Calculations on the Ba₃Mg₄La(110) surface (P4/mmm) (14.6 Å thick) with HSEsol yield a work function of 2.62 eV. With HSE06, we obtain for the Rh₄CoNi₅(100) surface (C2/m) (6.4 Å thick) a work function of 4.27 eV. With r2SCAN, we obtain for the CuZn₂Al(100) surface (I4/mmm) (3.8 Å thick) a work function of 4.20 eV. With HSE06, we obtain for the (010) surface of La2AlSi (Amm2) (6.7 Å film) a work function of 3.19 eV. With HISS+SOC, we obtain for the (100) surface of LaInO (P4/nmm) (4.0 Å film) (remark: doubtful) a work function of 2.80 eV. Calculations on the MgLa₂Zn(110) surface (Fm3̄m) (8.0 Å thick) with r2SCAN+D3(BJ)-ATM yield a work function of 3.25 eV. Calculations on the NbPtSi(110) surface (Pnma) (6.6 Å thick) with EV93 yield a work function of 3.91 eV. Calculations on the (10-10) surface of Ta2RuFe3 (P63/mmc) (12.4 Å film) with LDA (remark: doubtful) yield a work function of 4.15 eV. With LDA, we obtain for the YGa₆(101) surface (P4/nbm) (4.6 Å thick) a work function of 4.58 eV. Calculations on the V₃W₂Mo₃(100) surface (Immm) (4.6 Å thick) with vdW-DF3-opt2 yield a work function of 4.39 eV. Calculations on the Ba₂Al(101̄0) surface (P6̄2m) (22.7 Å thick) with HSE03 yield a work function of 2.04 eV. Calculations on the (11-20) surface of CoCu2Al (R3m) (6.5 Å film) with HSE06 (remark: doubtful) yield a work function of 4.25 eV.